Calculated properties

| formula | space group | system | theory | result |
|---|---|---|---|---|
| CoMnNi2 | P4/mmm, no. 123 | - | G0W0 from PBEsol | G0W0/PBEsol hot-electron lifetime at 2 eV 3.2 fs; inelastic mean free path λ for electrons at 2 eV from one-shot GW with a PBEsol starting point 1.1 nm; inelastic mean free path λ for electrons at 5 eV from one-shot GW with a PBEsol starting point 1.2 nm; G0W0/PBEsol hot-hole lifetime at 2 eV 1.9 fs; hot-hole inelastic scattering length at 2 eV by G0W0 starting from PBEsol 0.4 nm; majority/minority spin ratio of the hot-electron mean free path at 2 eV from one-shot GW on top of PBEsol 16.5 |
| Hf3N4Sc | Pm-3m, no. 221 | start: PBEsol | G0W0 from PBEsol | G0W0/PBEsol hot-electron lifetime at 2 eV 7.2 fs; inelastic mean free path λ for electrons at 2 eV from one-shot GW with a PBEsol starting point 6.2 nm; G0W0/PBEsol hot-hole lifetime at 2 eV 7.6 fs; hot-hole inelastic scattering length at 2 eV by G0W0 starting from PBEsol 6.9 nm; inelastic mean free path λ for electrons at 5 eV from one-shot GW with a PBEsol starting point 1.1 nm |